Relaxed structures from a DFT study of Cd on In's site next to O on P's site in InP (F-43m)

They can include metastable forms, forms that only their symmetry keeps from distorting, and reference structures, such as a clean host or a free molecule. Many lattices were held, and may come from another functional. Learned potentials proposed many of the starting structures, and made any amorphous part.

A supercell with the defect (1 Cd, 107 In, 1 O and 107 P atoms), relaxed in r2SCAN:
216
Lattice="0 0 17.7201 0 17.7203 0 -17.7203 0 0" pbc="T T T"
In -14.802 2.92 0.011
In -8.856 2.949 0.008
In -11.808 5.912 -0.001
In -5.902 5.905 0.01
In -14.772 8.866 0.009
In -8.841 8.881 0.014
In -2.948 8.854 0.011
In -11.818 11.821 0.011
In -0.006 11.824 0.006
In -5.868 11.853 0.016
In -8.866 14.775 0.009
In -5.896 17.716 0.005
Cd -0.053 17.67 0.05
In -2.825 14.897 0.172
P -16.287 1.435 1.471
P -4.342 1.404 1.464
P -10.34 1.474 1.476
P -13.3 4.42 1.46
P -7.348 4.395 1.485
P -1.462 4.419 1.462
P -16.245 7.379 1.477
P -10.328 7.392 1.483
P -4.43 7.383 1.487
P -1.483 10.342 1.484
P -13.326 10.372 1.486
P -7.357 10.364 1.487
P -10.338 13.293 1.485
P -4.381 13.341 1.502
P -16.319 13.378 1.466
P -7.377 16.237 1.483
P -13.302 16.259 1.461
O -1.601 16.119 1.602
In -0.175 14.895 2.824
In -2.826 17.547 2.823
In -14.777 0.029 2.933
In -17.69 2.946 2.935
In -5.849 2.896 2.942
In -11.827 2.951 2.946
In -14.769 5.893 2.948
In -8.847 5.883 2.944
In -2.932 5.895 2.931
In -11.837 8.873 2.945
In -0.01 8.852 2.948
In -14.825 11.872 2.942
In -11.827 14.789 2.931
In -8.867 17.711 2.946
In -5.919 8.848 2.965
In -8.875 11.803 2.963
In -2.975 11.793 2.974
In -5.928 14.747 2.975
P -1.465 1.401 4.341
P -16.32 16.256 4.342
P -13.292 1.471 4.433
P -7.365 1.456 4.412
P -16.249 4.431 4.437
P -10.336 4.419 4.422
P -4.408 4.413 4.409
P -13.302 7.386 4.422
P -7.391 7.367 4.438
P -1.486 7.381 4.43
P -10.354 10.33 4.438
P -4.448 10.322 4.45
P -16.263 10.355 4.411
P -13.308 13.311 4.408
P -7.398 13.271 4.449
P -1.502 13.34 4.381
P -10.338 16.234 4.428
P -4.381 16.219 4.381
In -2.942 2.895 5.848
In -14.826 14.778 5.848
In -14.774 2.945 5.904
In -8.847 2.936 5.886
In -11.82 5.903 5.891
In -5.891 5.883 5.893
In -0.011 5.904 5.904
In -8.878 8.842 5.916
In -2.964 8.846 5.919
In -14.784 8.875 5.887
In -11.838 11.829 5.893
In -5.926 11.794 5.928
In -0.016 11.851 5.868
In -2.975 14.747 5.927
In -8.874 14.756 5.918
In -11.819 17.709 5.899
In -5.869 17.704 5.868
In -0.007 17.715 5.896
P -1.484 4.391 7.349
P -13.326 16.233 7.348
P -16.252 1.466 7.378
P -10.327 1.462 7.368
P -4.413 1.456 7.365
P -13.293 4.427 7.375
P -7.372 4.412 7.371
P -16.256 7.395 7.371
P -10.351 7.37 7.391
P -4.436 7.366 7.392
P -13.309 10.348 7.372
P -7.402 10.319 7.402
P -1.486 10.363 7.357
P -16.265 13.309 7.366
P -10.354 13.284 7.39
P -4.448 13.272 7.399
P -7.357 16.234 7.357
P -1.484 16.237 7.377
In -11.804 2.946 8.842
In -5.887 2.937 8.846
In -14.774 5.914 8.843
In -8.851 5.891 8.85
In -2.941 5.882 8.848
In -0.013 8.879 8.841
In -14.785 11.834 8.846
In -11.838 14.775 8.848
In -8.841 17.707 8.84
In -0.007 2.944 8.855
In -5.916 8.843 8.877
In -11.83 8.87 8.852
In -8.879 11.805 8.877
In -2.965 11.8 8.873
In -5.919 14.756 8.874
In -0.012 14.772 8.868
In -14.773 17.711 8.856
In -2.948 17.71 8.867
P -13.286 1.473 10.324
P -7.372 1.464 10.325
P -1.476 1.472 10.341
P -16.245 4.43 10.324
P -10.33 4.422 10.329
P -4.42 4.418 10.335
P -13.3 7.39 10.332
P -1.48 7.391 10.329
P -16.257 10.349 10.326
P -13.301 13.297 10.336
P -1.488 13.289 10.337
P -16.246 16.243 10.341
P -10.328 16.237 10.327
P -4.43 16.234 10.337
P -7.39 7.369 10.35
P -10.35 10.33 10.352
P -4.436 10.327 10.354
P -7.391 13.282 10.354
In -17.706 0.013 11.825
In -11.807 0 11.808
In -8.845 2.947 11.805
In -2.946 2.95 11.827
In -14.756 2.96 11.808
In -17.715 5.911 11.807
In -11.797 5.923 11.797
In -5.891 5.901 11.818
In -14.774 8.877 11.808
In -8.849 8.87 11.829
In -2.941 8.871 11.838
In -11.817 11.829 11.82
In -5.89 11.827 11.837
In -0.011 11.817 11.816
In -14.77 14.772 11.827
In -8.847 14.776 11.837
In -2.931 14.789 11.825
In -5.903 17.71 11.814
P -16.231 1.488 13.294
P -10.325 1.474 13.287
P -4.436 1.471 13.288
P -13.273 4.444 13.275
P -7.376 4.428 13.292
P -1.458 4.42 13.298
P -16.245 7.394 13.29
P -10.33 7.391 13.299
P -4.421 7.384 13.301
P -13.293 10.346 13.294
P -7.371 10.348 13.309
P -1.484 10.371 13.329
P -16.25 13.285 13.289
P -10.334 13.298 13.303
P -4.408 13.312 13.307
P -7.348 16.235 13.326
P -13.299 16.259 13.298
P -1.463 16.258 13.301
In -2.935 0.032 14.772
In -5.904 2.947 14.772
In -0.011 2.918 14.8
In -11.807 2.96 14.759
In -14.757 5.91 14.759
In -8.844 5.916 14.773
In -2.944 5.893 14.769
In -11.806 8.877 14.774
In -5.885 8.873 14.784
In -0.006 8.863 14.776
In -14.774 11.818 14.775
In -8.846 11.834 14.785
In -2.943 11.872 14.825
In -17.691 14.786 14.774
In -11.827 14.775 14.77
In -5.849 14.778 14.824
In -14.8 17.708 14.799
In -8.855 17.714 14.773
P -13.296 1.489 16.23
P -16.232 4.425 16.23
P -10.325 4.432 16.246
P -4.435 4.432 16.247
P -13.288 7.395 16.246
P -1.477 7.379 16.249
P -13.291 13.288 16.25
P -10.34 16.245 16.247
P -1.474 1.436 16.284
P -7.378 1.469 16.253
P -7.371 7.395 16.257
P -16.252 10.343 16.254
P -10.327 10.351 16.258
P -4.413 10.355 16.264
P -7.365 13.308 16.264
P -1.465 13.378 16.318
P -16.287 16.249 16.285
P -4.341 16.257 16.316
In -11.825 0.016 17.704
In -2.934 2.948 17.688
In -17.706 5.895 17.706
In -14.778 14.787 17.691
